First-principles data

LAK on r2SCAN geometries predicts that an In atom (neighbours O at 2.17, 2.24, 2.24, 2.24 and 2.31 Å; nearest metal Ga at 2.96 Å; 1.95 Å from the defect) with the most spin in its sphere at an O vacancy with one H 3.2 Å away (charge 0; as H on metal; the missing O was bonded to 4 In; the metals nearest to the vacant site are In at 1.9 Å, In at 2.0 Å, In at 2.4 Å, In at 3.8 Å and In at 3.8 Å) in amorphous ternary oxide containing indium and gallium in a mole ratio of 3 to 1 (remark: not checked against measurements; a learned potential made the glass; it may ionize in a larger cell; the isotropic part lacks core polarization; this form is never the stable one in HSE06) has a Fermi contact term for ¹¹⁵In of 4155 MHz, a principal value of A(¹¹⁵In) with the smallest magnitude of 4080 MHz, a principal ¹¹⁵In hyperfine coupling constant of intermediate magnitude of 4082 MHz and a principal hyperfine parameter Aii of ¹¹⁵In (largest in magnitude) of 4302 MHz.
LAK on r2SCAN geometries predicts that an In atom (neighbours O at 2.13, 2.17, 2.19, 2.29, 2.35 and 2.44 Å; nearest metal Zn at 3.07 Å; 3.6 Å from the defect) at an O vacancy holding one H (charge 0; as H on metal; the missing O was bonded to 1 In, 1 Ga and 2 Zn; nearest metals Zn at 1.8 Å, Ga at 1.9 Å, Zn at 2.1 Å, In at 2.6 Å and Zn at 3.3 Å) in In-Ga-Zn oxide (amorphous, 4:2:3 metal atomic ratio) (remark: not checked against measurements; a learned potential made the glass; it may ionize in a larger cell; the isotropic part lacks core polarization; this form is never the stable one in HSE06) has a Fermi contact term for ¹¹⁵In of 157 MHz, a principal value of A(¹¹⁵In) with the smallest magnitude of 154 MHz, a principal ¹¹⁵In hyperfine coupling constant of intermediate magnitude of 155 MHz and a principal hyperfine parameter Aii of ¹¹⁵In (largest in magnitude) of 162 MHz.
HSE06 on r2SCAN geometries predicts that an In atom (neighbours O at 2.09, 2.11, 2.13, 2.18 and 2.23 Å; nearest metal Zn at 2.97 Å; 2.16 Å from the defect) at an O vacancy with one H 2.5 Å away (charge 0; as H on metal; the missing O was bonded to 3 In; the metals nearest to the vacant site are In at 2.1 Å, In at 2.1 Å, In at 2.2 Å, Zn at 2.9 Å and Ga at 3.5 Å) in amorphous InGaZnO4 quenched at 3 K/ps (remark: not checked against measurements; a learned potential made the glass; it may ionize in a larger cell; this method's Ga and In couplings were 30 to 70% too small in two measured radicals; the isotropic part lacks core polarization; this form is never the stable one in HSE06) has a Fermi contact term for ¹¹⁵In of 900 MHz, a principal value of A(¹¹⁵In) with the smallest magnitude of 866 MHz, a principal ¹¹⁵In hyperfine coupling constant of intermediate magnitude of 867 MHz and a principal hyperfine parameter Aii of ¹¹⁵In (largest in magnitude) of 967 MHz.
HSE06 on r2SCAN geometries predicts that an In atom (neighbours O at 2.08, 2.10, 2.18 and 2.35 Å; H at 1.78 Å; nearest metal Zn at 3.07 Å; 1.78 Å from the defect) at an O vacancy with one H 2.7 Å away (charge 0; as H on metal; the missing O was bonded to 2 In and 2 Zn; the metals nearest to the vacant site are In at 2.0 Å, Zn at 2.0 Å, In at 2.2 Å, Zn at 2.7 Å and Ga at 3.6 Å) in In-Ga-Zn oxide (amorphous, 5:1:6 metal atomic ratio) (remark: not checked against measurements; a learned potential made the glass; this method's Ga and In couplings were 30 to 70% too small in two measured radicals; the isotropic part lacks core polarization; this form is never the stable one in HSE06) has a Fermi contact term for ¹¹⁵In of -104 MHz, a principal value of A(¹¹⁵In) with the smallest magnitude of -84.0 MHz, a principal ¹¹⁵In hyperfine coupling constant of intermediate magnitude of -111 MHz and a principal hyperfine parameter Aii of ¹¹⁵In (largest in magnitude) of -116 MHz.
r2SCAN predicts that an In atom (neighbours O at 2.10, 2.12, 2.14, 2.15 and 2.18 Å; nearest metal Zn at 3.10 Å; 4.58 Å from the defect) at an O vacancy with one H 3.3 Å away (charge 0; as H on metal; the missing O was bonded to 1 Ga and 3 Zn; the metals nearest to the vacant site are Ga at 1.7 Å, In at 1.9 Å, Zn at 2.2 Å, Ga at 3.3 Å and In at 3.8 Å) in In-Ga-Zn oxide (amorphous, 3:2:1 metal atomic ratio) (remark: not checked against measurements; a learned potential made the glass; this method's Ga and In couplings were 30 to 70% too small in two measured radicals; the isotropic part lacks core polarization; this form is never the stable one in HSE06) has a Fermi contact term for ¹¹⁵In of 91.6 MHz, a principal value of A(¹¹⁵In) with the smallest magnitude of 88.9 MHz, a principal ¹¹⁵In hyperfine coupling constant of intermediate magnitude of 89.2 MHz and a principal hyperfine parameter Aii of ¹¹⁵In (largest in magnitude) of 96.7 MHz.
LAK on r2SCAN geometries predicts that an In atom (neighbours O at 2.04, 2.08, 2.15, 2.17 and 2.19 Å; nearest metal Ga at 2.99 Å; 4.38 Å from the defect) at an O vacancy with one H 3.5 Å away (charge 0; as H on metal; the missing O was bonded to 2 In, 1 Ga and 1 Zn; the metals nearest to the vacant site are Zn at 1.9 Å, In at 1.9 Å, Zn at 2.7 Å, In at 2.7 Å and In at 3.5 Å) in In-Ga-Zn oxide (amorphous, 4:1:1 metal atomic ratio) (remark: not checked against measurements; a learned potential made the glass; it may ionize in a larger cell; the isotropic part lacks core polarization; this form is never the stable one in HSE06) has a Fermi contact term for ¹¹⁵In of 54.9 MHz, a principal value of A(¹¹⁵In) with the smallest magnitude of 53.5 MHz, a principal ¹¹⁵In hyperfine coupling constant of intermediate magnitude of 53.7 MHz and a principal hyperfine parameter Aii of ¹¹⁵In (largest in magnitude) of 57.5 MHz.
r2SCAN predicts that an In atom (neighbours O at 2.05, 2.13 and 2.21 Å; nearest metal Zn at 2.95 Å; 2.86 Å from the defect) with the most spin in its sphere at an O vacancy holding one H (charge 0; as H on metal; the missing O was bonded to 2 In and 1 Zn; nearest metals Zn at 1.9 Å, In at 2.1 Å, In at 2.9 Å, In at 3.2 Å and In at 3.4 Å) in amorphous ternary oxide containing indium and zinc in a mole ratio of 1 to 1 (remark: not checked against measurements; a learned potential made the glass; it may ionize in a larger cell; this method's Ga and In couplings were 30 to 70% too small in two measured radicals; the isotropic part lacks core polarization; this form is never the stable one in HSE06) has a Fermi contact term for ¹¹⁵In of 7072 MHz, a principal value of A(¹¹⁵In) with the smallest magnitude of 6984 MHz, a principal ¹¹⁵In hyperfine coupling constant of intermediate magnitude of 6986 MHz and a principal hyperfine parameter Aii of ¹¹⁵In (largest in magnitude) of 7246 MHz.
HSE06 on r2SCAN geometries gives an In atom (neighbours O at 2.10, 2.10, 2.12, 2.12 and 2.13 Å; nearest metal Ga at 3.23 Å; 4.43 Å from the defect) at an O vacancy holding one H (charge 0; as H on metal; the missing O was bonded to 3 Ga and 1 Zn; nearest metals Ga at 1.7 Å, Ga at 1.9 Å, Ga at 2.5 Å, Zn at 2.7 Å and Ga at 3.6 Å) in In-Ga-Zn oxide (amorphous, 1:4:1 metal atomic ratio) (remark: not checked against measurements; a learned potential made the glass; it may ionize in a larger cell; this method's Ga and In couplings were 30 to 70% too small in two measured radicals; the isotropic part lacks core polarization; this form is never the stable one in HSE06) a Fermi contact term for ¹¹⁵In of 54.0 MHz, a principal value of A(¹¹⁵In) with the smallest magnitude of 53.3 MHz, a principal ¹¹⁵In hyperfine coupling constant of intermediate magnitude of 53.4 MHz and a principal hyperfine parameter Aii of ¹¹⁵In (largest in magnitude) of 55.1 MHz.